Computed values

Magnéli phase tetravanadium heptoxide, start: HSE06; G0W0@HSE06; G₀W₀(HSE06) fundamental gap 1.02 eV; smallest same-spin direct gap from G0W0 on top of HSE06 1.06 eV; splitting between majority- and minority-spin conduction band edges in HSE06-based G0W0 0.51 eV; valence band edge spin splitting (HSE06+G0W0) 3.13 eV; vs lab value: band gap = 0.15 eV